Calculated properties

At the r2SCAN meta-GGA level, a (110)-oriented surface of TaVTc2 in Fm-3m shows a surface formation energy of 3.15 J/m^2.

According to r2SCAN meta-GGA, Tm26S33 in Cm (remark: 4f moments left out) has a magnetic moment per atom of 0.00 μB per atom.

At the HSE06 hybrid DFT level, MgMnMo3O8 in P63mc shows a calculated smallest direct gap of 2.60 eV and a crystal density of 5.65 g/cc.

According to r2SCAN meta-GGA, scandium aluminate perovskite in Pnma has a bulk modulus K of 228 GPa. As measured, it has a bulk modulus of 232 GPa (orthorhombic perovskite, 298 K).

According to HSE06 hybrid DFT, Rb7NbBi2Sb2 in Imma has a calculated smallest direct gap of 0.94 eV.

At the r2SCAN meta-GGA level, a (101)-oriented surface of LiRhGeO4 in Imma shows an IP of 5.50 eV.

According to r2SCAN meta-GGA, NdRuO3 in Pnma has a bulk modulus K of 200 GPa.

According to r2SCAN+U, the (10-14) surface of MnTiO3 in R3c (remark: may be polar) has a surface formation energy of 1.73 J/m^2.

At the r2SCAN+U level, Ag2CuCo3O6 in P-3m1 shows a crystal density of 7.24 g/cc and an energy relative to the most stable decomposition products of 9 meV per atom.

At the r2SCAN meta-GGA level, rutile tin dioxide in P42/mnm shows a bulk modulus K of 207 GPa. As measured, it has a bulk modulus of 212.3 GPa (rutile).

At the HSE06 hybrid DFT level, LaMgIO6 in P-31c shows a calculated bandgap of 5.25 eV.

According to r2SCANh, CdInGeAsSeBr2 in P3m1 has an E_form of -0.66 eV/atom.

At the phonons alone in r2SCAN, at 300 K level, Nb3MoN4 in P-6m2 shows an electron MFP at 300 K from r²SCAN of 7.6 nm.

According to r2SCAN meta-GGA, the (100) surface of MnO2 in Pbcn has a surface formation energy of 1.46 J/m^2.

At the Meep, on r2SCAN with the gap of HSE06 level, BaBi3O4SeI in Pm shows a wire-grid ER (248 nm) of 54.8 dB and a TM transmittance of the wire grid at 248 nm of 40 %.

At the r2SCAN meta-GGA level, KNa4Ca4(AsO4)4F in P1 shows an E_form of -2.32 eV/atom.